Simulation summary

With r2SCAN+rVV10+SOC, we obtain for Ir substituting for Rh in V7Rh (space group Im-3m) (1 in 4) an energy of substitution of -0.83 eV.

Calculations on Zn substituting for Ag (site 2 of 5) in SrLaAg10 (space group Pmmm) (1 in 20) with GGA-PBEsol yield an energy of substitution of -0.13 eV.

With r2SCAN+rVV10, we obtain for substitutional Co on the Cu site in La2Cu2O5 (space group Pbam, orthorhombic) (1-in-8 replacement) (remark: doubtful: the cells may be in different spin or electronic states, so their differences needn't come from the stated change) an energy of substitution of -1.40 eV.

Calculations on substitutional Mo on the Hf site in HfTiGe (space group P31m, trigonal) (1-in-9 replacement) with HSE (remark: doubtful: it includes the strain energy of another functional's geometry) yield an energy of substitution of 1.20 eV.

Calculations on substitutional Te on the Ta site in fergusonite LuTaO4 (space group C2/c, monoclinic) (1-in-4 replacement) with GGA-PBEsol yield an energy of substitution of 7.51 eV.

Calculations on Br substituting for Se (6-fold site) in Bi3Se4 (space group R-3m) (1 in 16) with optB88-vdW (remark: doubtful: it includes the strain energy of another functional's geometry) yield an energy of substitution of -0.02 eV.

Calculations on substitutional Se on the S site in stannite-type Cu2HgGeS4 (1-in-16 replacement) with r2SCAN+D3(BJ)-ATM yield an energy of substitution of 0.34 eV.

With GGA-PBEsol, we obtain for substitutional Nb on the Cd site in chalcopyrite CdGeAs2 (1-in-10 replacement) an energy of substitution of 1.60 eV.